Computed values

transition-state theory on RPBE//r2SCAN+rVV10 predicts that the ligand transfer F* + SiCl4 → Cl* + SiFCl3, which hands Cl to a top Zr atom (originally bonded to 5 F and 3 O; already with 1 Cl in place of as many F) on m-ZrO₂(1̄11) fluorinated to 18.0 F per nm² (1.33 nm² cell) (remark: r2SCAN+rVV10 missed its lab check on barriers; a higher saddle may lie on the way; the starting surface has a lower form; the surface is metastable, as it has a lower form) has a log10(rate/s⁻¹) per free site, from the gas at 1 Torr and 150 °C of -30.5, a log10(rate/s⁻¹) per free site, from the gas at 1 Torr and 250 °C of -24.6 and a log10(rate/s⁻¹) per free site, from the gas at 1 Torr and 350 °C of -20.6.